First-principles data

* diamond-cubic Ge (Fd-3m), In on Ge's site next to a vacancy of Ge, at the measured lattice, charge -1, atom: In with 6 Ge at 2.83 to 2.88 Å, part of the defect: r2SCAN ΔSCF (remark: such values missed their lab check, which had only other elements; the ground state's spin is unsure; one k-point can split like atoms by about 0.3 eV; less sure, as charge may have moved towards the hole) In 3d core-level binding energy shift relative to substitutional In on the Ge site in charge state -1 0.38 eV, core-hole screening contribution to the In 3d binding-energy shift with respect to substitutional In_Ge with charge -1 -0.07 eV
* amorphous InZnO_x (In/Zn = 5/1), In atom (neighbours O at 2.10, 2.12, 2.16, 2.17, 2.18 and 2.37 Å; nearest metal Zn at 3.14 Å), defect-free, melt-quenched sample 6: HSE06 ΔSCF on r2SCAN geometries (remark: not checked against measurements; a learned potential made the glass) In 3d BE shift vs. mean In BE of the defect-free film -0.39 eV
* non-crystalline In–Ga–Zn oxide with [In]:[Ga]:[Zn] = 3:1:1, In atom (neighbours O at 2.07, 2.07, 2.11, 2.19 and 2.22 Å; nearest metal Zn at 3.06 Å; 2.64 Å from the defect) at interstitial H (charge +1; as a hydroxyl; nearest metals In at 2.6 Å, Ga at 2.7 Å, In at 2.7 Å, In at 2.8 Å and In at 2.8 Å): LAK ΔSCF on r2SCAN geometries (remark: not checked against measurements; a learned potential made the glass; without the cell's charged background, about 0.2 eV higher per unit of positive charge) In 3d BE shift vs. mean In BE of the defect-free film 0.11 eV
* bixbyite indium sesquioxide (Ia-3), Ti-O pair (Ti_In–O_i), charge -1, on the In site with 6 O at 2.13 to 2.23 Å, atom: In with 7 O at 2.14 to 2.32 Å, 2.2 Å from the defect: HSE06 ΔSCF on r2SCAN geometries (remark: such values missed their lab check, which had only other elements) In 3d core-level shift relative to the same site in the perfect crystal -0.52 eV, In 3d binding energy minus its site-averaged value in the defect-free lattice -0.50 eV
* amorphous InZnO_x (In/Zn = 1/3), In atom (with a share of the trapped electrons; neighbours O at 2.19, 2.23, 2.28, 2.35 and 2.39 Å; nearest metal Zn at 2.67 Å; 1.93 Å from the defect) at an O vacancy holding one H (charge -1; as H on metal; the missing O was bonded to 2 In and 2 Zn; nearest metals Zn at 1.9 Å, In at 1.9 Å, Zn at 2.1 Å, In at 2.4 Å and Zn at 2.7 Å): HSE06 ΔSCF on r2SCAN geometries (remark: not checked against measurements; a learned potential made the glass; it may ionize in a larger cell; metals trap two of the electrons, and in HSE06 such forms are almost never as stable as charge +1; without the cell's charged background, about 0.2 eV higher per unit of positive charge) In 3d BE shift vs. mean In BE of the defect-free film -0.50 eV
* amorphous HfO2/amorphous InGa3Zn2O8 heterostructure, In atom (bonded to 6 O at 2.01 to 2.42 Å; 2.7 Å from the defect's centre; 2.6 Å into the amorphous InGa3Zn2O8 from the interface) at an O vacancy with added N (charge +5; 0.3 Å into the amorphous InGa3Zn2O8 from the interface) in a stack: HSE06 ΔSCF (remark: atoms' shifts narrowly missed their lab check; one small model of the interface; includes a wider rearrangement of the stack; atoms move off their sites) In 3d CLS vs. mean BE inside defect-free a-InGa3Zn2O8 1.01 eV
* amorphous In-Ga-Zn oxide (In:Ga:Zn = 2:1:1), In atom (neighbours O at 2.17, 2.19, 2.20, 2.24 and 2.26 Å; H at 1.87 Å; nearest metal Ga at 3.15 Å; 1.87 Å from the defect) at an O vacancy with one H 2.2 Å away (charge -1; as H on metal; the missing O was bonded to 1 In and 2 Ga; the metals nearest to the vacant site are Ga at 1.0 Å, Ga at 1.8 Å, In at 2.7 Å, In at 3.0 Å and Zn at 3.4 Å): LAK ΔSCF on r2SCAN geometries (remark: not checked against measurements; a learned potential made the glass; metals trap two of the electrons, and in HSE06 such forms are almost never as stable as charge +1; without the cell's charged background, about 0.2 eV higher per unit of positive charge) In 3d BE shift vs. mean In BE of the defect-free film -0.09 eV
* non-crystalline In–Ga–Zn oxide with [In]:[Ga]:[Zn] = 1:3:2, In atom (with a share of the trapped electrons; neighbours O at 2.15, 2.16 and 2.35 Å; nearest metal Ga at 2.74 Å; 1.79 Å from the defect) at an O vacancy (charge 0; the missing O was bonded to 1 In and 2 Ga; nearest metals Ga at 1.8 Å, In at 1.8 Å, Ga at 2.8 Å, Ga at 3.3 Å and Zn at 3.3 Å): LAK ΔSCF on r2SCAN geometries (remark: not checked against measurements; a learned potential made the glass) In 3d BE shift vs. mean In BE of the defect-free film -0.26 eV
* amorphous InZnO_x (In/Zn = 2/1), In atom (with a share of the trapped electrons; neighbours O at 2.12, 2.19, 2.23 and 2.30 Å; nearest metal In at 2.84 Å; 4.78 Å from the defect) at an O vacancy holding one H (charge -1; as H on metal; the missing O was bonded to 4 In; nearest metals In at 2.0 Å, In at 2.2 Å, In at 2.3 Å, In at 2.6 Å and Zn at 3.5 Å): r2SCAN ΔSCF (remark: not checked against measurements; a learned potential made the glass; it may ionize in a larger cell; metals trap two of the electrons, and in HSE06 such forms are almost never as stable as charge +1; without the cell's charged background, about 0.2 eV higher per unit of positive charge) In 3d BE shift vs. mean In BE of the defect-free film -0.30 eV
* amorphous InZnO_x (In/Zn = 1/1), In atom (neighbours O at 2.07, 2.07, 2.07 and 2.13 Å; nearest metal Zn at 3.22 Å; 2.13 Å from the defect) at an O vacancy (charge +2; the missing O was bonded to 2 In and 2 Zn; nearest metals In at 2.1 Å, In at 2.2 Å, Zn at 2.4 Å, Zn at 2.7 Å and Zn at 3.3 Å): r2SCAN ΔSCF (remark: not checked against measurements; a learned potential made the glass; without the cell's charged background, about 0.2 eV higher per unit of positive charge) In 3d BE shift vs. mean In BE of the defect-free film 0.25 eV
* amorphous InGaO_x (In/Ga = 1/1), In atom (neighbours O at 2.08, 2.10, 2.12, 2.16 and 2.17 Å; nearest metal Ga at 3.26 Å; 1.92 Å from the defect) at an O vacancy (charge +2; the missing O was bonded to 1 In and 2 Ga; nearest metals Ga at 1.8 Å, In at 1.9 Å, Ga at 2.9 Å, Ga at 3.2 Å and In at 3.7 Å): r2SCAN ΔSCF (remark: not checked against measurements; a learned potential made the glass; without the cell's charged background, about 0.2 eV higher per unit of positive charge) In 3d BE shift vs. mean In BE of the defect-free film 0.11 eV
* amorphous SiO2 on amorphous InGaZnO4 (model 2), In atom (bonded to 5 O at 2.07 to 2.26 Å and 1 Cl at 2.61 Å; bonded to the added Cl; 1.8 Å into the amorphous InGaZnO4 from the interface) at an O vacancy with added 2 Cl (charge 0; 1.9 Å into the amorphous InGaZnO4 from the interface) in a stack: PBEsol ΔSCF on HSE06 geometries (remark: atoms' shifts narrowly missed their lab check; one small model of the interface; includes a wider rearrangement of the stack) XPS binding-energy shift of In 3d from the same atom's defect-free value 0.57 eV, In 3d chemical shift due to initial-state effects, relative to the same atom in the defect-free system 0.64 eV, core-hole screening contribution to the In 3d shift with respect to the same atom in the absence of the defect -0.07 eV
* non-crystalline In–Ga–Zn oxide with [In]:[Ga]:[Zn] = 2:1:3, In atom (with a share of the trapped electrons; neighbours O at 2.13, 2.19, 2.23 and 2.29 Å; nearest metal In at 3.00 Å; 3.57 Å from the defect) at interstitial H (charge -1; as a hydroxyl; nearest metals Zn at 2.3 Å, Zn at 2.4 Å, Ga at 2.7 Å, Zn at 2.9 Å and Ga at 3.0 Å): LAK ΔSCF on r2SCAN geometries (remark: not checked against measurements; a learned potential made the glass; it may ionize in a larger cell; metals trap two of the electrons, and in HSE06 such forms are almost never as stable as charge +1; without the cell's charged background, about 0.2 eV higher per unit of positive charge) In 3d BE shift vs. mean In BE of the defect-free film -0.63 eV
* amorphous In-Ga oxide (In:Ga = 1:2), In atom (neighbours O at 2.05, 2.11, 2.17, 2.17 and 2.24 Å; nearest metal Ga at 3.13 Å), defect-free, quenched sample 6: HSE06 ΔSCF on r2SCAN geometries (remark: not checked against measurements; a learned potential made the glass) In 3d BE shift vs. mean In BE of the defect-free film 0.22 eV
* amorphous InGaO_x (In/Ga = 1/5), metal with a share of the trapped electrons at an O vacancy (charge 0): HSE06 ΔSCF on r2SCAN geometries (remark: not checked against measurements; a learned potential made the glass; some sites include a lasting rearrangement of the glass) mean In 3d core-level binding-energy shift over 11 In sites (relative to the In mean in the defect-free film) -0.39 eV, In 3d BE shift vs. the defect-free film's In mean (lowest of 11 In sites) -0.75 eV, E_b(In 3d, highest of 11 In sites) − E_b(In 3d, defect-free film mean) 0.01 eV, intersite spread in the chemical shift of the In 3d photoelectron binding energy (1σ, restricted to the 11 sites where that atom is In) 0.26 eV, mean In 3d binding energy of the 7 sites bound to 4 O minus that of all In atoms in the defect-free film -0.38 eV, mean In 3d binding energy of the 3 sites bound to 5 O minus that of all In atoms in the defect-free film -0.55 eV
* amorphous In-Ga-Zn oxide (In:Ga:Zn = 3:2:1), In atom (neighbours O at 2.05, 2.15, 2.35 and 2.47 Å; H at 1.69 Å; nearest metal Ga at 3.12 Å; 1.69 Å from the defect) at an O vacancy holding one H (charge -1; as H on metal; the missing O was bonded to 2 In and 2 Ga; nearest metals Ga at 1.6 Å, Ga at 1.7 Å, In at 2.5 Å, In at 2.9 Å and In at 3.5 Å): HSE06 ΔSCF on r2SCAN geometries (remark: not checked against measurements; a learned potential made the glass; metals trap two of the electrons, and in HSE06 such forms are almost never as stable as charge +1; includes a lasting rearrangement of the glass; without the cell's charged background, about 0.2 eV higher per unit of positive charge) In 3d BE shift vs. mean In BE of the defect-free film -0.11 eV
* amorphous Al2O3 on amorphous In3GaZn2O8, In atom (bonded to 4 O at 1.98 to 2.20 Å; 3.3 Å from the defect's centre; 6.7 Å into the amorphous In3GaZn2O8 from the other interface) at an O vacancy (charge 0; 6.8 Å into the amorphous In3GaZn2O8 from the interface) in a stack: PBEsol ΔSCF on HSE06 geometries (remark: atoms' shifts narrowly missed their lab check; one small model of the interface; includes a wider rearrangement of the stack; atoms move off their sites) In 3d CLS vs. mean BE inside defect-free a-In3GaZn2O8 0.11 eV, initial-state term of the In 3d XPS chemical shift, measured from the mean peak position within the amorphous In3GaZn2O8 layer of the model without the defect 0.14 eV, In 3d binding energy shift arising from final-state effects, relative to the average line inside the amorphous In3GaZn2O8 in the absence of the defect -0.03 eV
* non-crystalline In–Ga–Zn oxide with [In]:[Ga]:[Zn] = 4:1:1, In atom (with a share of the trapped electrons; neighbours O at 2.06, 2.10, 2.15 and 2.35 Å; nearest metal In at 2.97 Å; 1.94 Å from the defect) at an O vacancy (charge 0; the missing O was bonded to 4 In; nearest metals In at 1.6 Å, In at 1.9 Å, In at 2.0 Å, In at 2.7 Å and In at 3.6 Å): HSE06 ΔSCF on r2SCAN geometries (remark: not checked against measurements; a learned potential made the glass) In 3d BE shift vs. mean In BE of the defect-free film 0.24 eV
* non-crystalline In–Ga–Zn oxide with [In]:[Ga]:[Zn] = 1:1:2, metal with a share of the trapped electrons at an O vacancy holding one H (charge -1; with two electrons trapped on metals): r2SCAN ΔSCF (remark: not checked against measurements; a learned potential made the glass; without the cell's charged background, about 0.2 eV higher per unit of positive charge; some sites may ionize in a larger cell; some sites include a lasting rearrangement of the glass; most sites are probably less stable than at charge +1) mean In 3d binding energy of the 7 sites bound to 3 O minus that of all In atoms in the defect-free film -0.22 eV, mean In 3d binding energy of the 12 sites bound to 4 O minus that of all In atoms in the defect-free film -0.47 eV